r2SCAN gives a tetragonal double perovskite O6Sr2WZn(1 0 0) slab an IP of 6.0 eV.

r2SCAN gives the (001) surface of Cu2ZnGeTe4 (I-42m) an IP of 4.7 eV.

r2SCAN gives an InLuO3(11-20) slab (P6_3cm) an IP of 6.0 eV.

r2SCAN+rVV10 gives a Bi2MgO6Sn(1 0 0) slab (P2_1/c) an IP of 5.2 eV.

r2SCAN+rVV10 predicts that a Bi2CuO4(0 0 1) slab (P4/ncc) has an IP of 4.9 eV.

r2SCAN+rVV10 predicts that an InTe3Y(0 1 0) slab (Cmc2_1) has an IP of 5.8 eV.

r2SCAN gives an Ag2CdS4Si(0 1 0) slab (Pc) an IP of 6.0 eV.

r2SCAN predicts that a F6MoY(01-12) slab (R-3) has an IP of 5.5 eV.

r2SCAN gives a Mg2O4Sn(11-20) slab (P-3m1) an IP of 6.1 eV.

r2SCAN+rVV10 predicts that a BrCl2K3(0 0 1) slab (Immm) has an IP of 6.2 eV.

r2SCAN predicts that a FMnPSr(1 1 4) slab (P4/nmm) has an IP of 3.4 eV.

r2SCAN+rVV10 predicts that a CaFe2O4-type BaLa2O4(0 0 1) slab has an IP of 4.6 eV.

r2SCAN+rVV10 gives the (0001) surface of NaCd4P3 (R-3m) an IP of 2.6 eV.

r2SCAN+U+rVV10 gives the (01-12) surface of MgTiF6 (R-3) an IP of 10.4 eV.

r2SCAN predicts that a monoclinic LiO2Y(1 0 -1) slab has an IP of 5.2 eV.

r2SCAN+rVV10 predicts that the (10-10) surface of Cs6PbSe4 (P63mc) has an IP of 2.2 eV.

r2SCAN+rVV10 predicts that a CaO3Pb2(0 1 0) slab (Pnma) has an IP of 4.9 eV.

r2SCAN gives an AlAsGa2Te3(0 1 0) slab (Cm) an IP of 5.7 eV.

r2SCAN gives the (211) surface of SrO (Pm-3m) an IP of 3.6 eV.

r2SCAN+rVV10 predicts that a BaCdSe2(2 1 2) slab (Pnma) has an IP of 4.8 eV.

r2SCAN gives a Cu2LiSe4Ta(0 0 1) slab (P-42m) an IP of 3.8 eV.

r2SCAN+U gives a Gd2Mo3O12(0 1 0) slab (C2/c) an IP of 8.0 eV.

r2SCAN predicts that an α-AlF3(01-12) slab has an IP of 10.0 eV.

r2SCAN gives the (010) surface of M-YTaO4 (C2/c) an IP of 7.9 eV.

r2SCAN predicts that the (10-1) surface of Mg5CdS6 (C2/m) has an IP of 5.5 eV.

r2SCAN+D4 gives an As2Ge4Te7(0001) slab (R-3m) an IP of 4.4 eV.

r2SCAN predicts that an Ag2F6GaNa(0 1 0) slab (P2_1/c) has an IP of 7.0 eV.

r2SCAN gives a calcite-type AlBO3(10-14) slab an IP of 7.8 eV.

r2SCAN+U predicts that an AlMoO3(1 1 0) slab (C2/c) has an IP of 5.1 eV.

r2SCAN gives a CrHgO6Te(1 1 2) slab (C2/c) an IP of 6.5 eV.

r2SCAN gives a BeCaO2(01-12) slab (P3_121) an IP of 5.4 eV.

r2SCAN+rVV10 gives a CdGa4Sb4Se(11-20) slab (R3m) an IP of 4.9 eV.